Calculated properties

B5N3As2 in No. 160 | PET-MAD-S 1.6 (machine-learned potential) | formation energy -0.2 eV per atom
ordered InAs0.25Sb0.75 in No. 8, at 0.5 GPa | PET-OMat-S (machine-learned potential) | volume 34 Å³ per atom
monoclinic gallium sesquioxide, (100) biaxial strain, ε_∥ = +3%, ε_⊥ = 0 | GGA-PBEsol | energy relative to the unstrained cell 21.27 meV/atom | mean in-plane stress, positive in tension 10.42 GPa
ordered AlP0.5As0.5 in No. 156, +1% strain applied along the [11-20] axis | DFT-LDA | mean transverse strain -0.265 %
Cd2HgS2Se in No. 156, at 0.5 GPa | GGA-PBE | change in volume -0.990 %
CaCH2O3Cl in No. 12, -1.5% biaxial strain parallel to (001) | r²SCAN (remark: doubtful) | electron effective mass 3.01 electron masses
Fe2Pt3PdNi2 in No. 25 | EAM (force field) (remark: without LO-TO splitting) | highest zone-center phonon 251 cm⁻¹
BaZnVO4 in I4mm, at 5 GPa | PET-OMat-S (machine-learned potential) | volume 14 Å³ per atom
sodium rhenate(VII) (NaReO4) in No. 88, (001) biaxial strain, ε_∥ = +3.6%, ε_⊥ = 0 | MACE-MPA-0 (machine-learned potential) | energy relative to the unstrained cell 5.530 meV/atom | mean in-plane stress, positive in tension 1.539 GPa
ordered Ta0.5Nb0.5P in No. 44, -2.4% biaxial strain parallel to (010) | r²SCAN | energy relative to the unstrained cell 20.38 meV/atom | mean in-plane stress, positive in tension -8.468 GPa
Bi2Te2Se, sheet, on the lattice of Bi2Te2S | GGA-PBE (remark: doubtful) | ionization energy 5.3 eV
SrNiBO4 in No. 37 | r²SCAN | magnetic moment 0.0 μB per atom
ordered Sn1.5Ge0.5C in No. 156, at 6 GPa | rVV10 | volume 19 Å³ per atom
CoNiSi4 in No. 166, +3% biaxial strain parallel to (10-10) | GGA-PBE | density of states within about 0.4 eV of the Fermi level 0.249 states/eV per atom | energy relative to the unstrained cell 18.75 meV/atom | mean in-plane stress, positive in tension 7.194 GPa
In2Ga3AlSb6 in No. 156, +0.5% biaxial strain parallel to (0001) | GGA-PBEsol | calculated band gap 0.0 eV
SnCdSeTe in R3m | rVV10 | density 6.306 g/cm³ | mean distance to the nearest neighbour 3.005 Å | lattice constant a 4.353 Å | lattice constant c 21.07 Å | mean distance from the Cd site to its 6 nearest neighbours 3.009 Å
NiAuSn8 in No. 21 | DFT-LDA (remark: doubtful: it includes the strain energy of another functional's geometry) | formation energy -0.1 eV per atom
ordered CdS0.25Se0.5Te0.25 in No. 6 | PET-MAD-S 1.6 (machine-learned potential) | volume 29 Å³ per atom
Ti3Pt3GeSi2 in No. 174 | MACE-MPA-0 (machine-learned potential) | shear modulus (Hill average) 67.14 GPa | Young's modulus (Hill average) 177.1 GPa | elastic constant C11 239.8 GPa | elastic constant C12 104.3 GPa | elastic constant C13 142.2 GPa | elastic constant C33 212.9 GPa
ordered InAl0.75Ga0.25Se3 in No. 146 | GGA-PBEsol (remark: doubtful: it includes the strain energy of another functional's geometry) | formation energy -0.6 eV per atom
Ruddlesden-Popper Ba2ZrO4 in No. 139 | GGA-PBE | calculated smallest direct gap 3.253 eV
SiGe in Pmma | GW (G0W0@PBE) | calculated band gap 0.8 eV; vs lab value: Si0.5Ge0.5 (alloy, amorphous): optical gap 1.45 eV (film, hydrogenated a-Si,Ge:H, about 50 at.% Ge, glow discharge, Tauc plot)
KNaCoO2 in No. 66 | r²SCAN | magnetic moment 0.0 μB per atom
BaPd2CTe in No. 99, lattice fixed to that of BaPd2CSe | GGA-PBE | density of states within about 0.2 eV of the Fermi level 0.390 states/eV per atom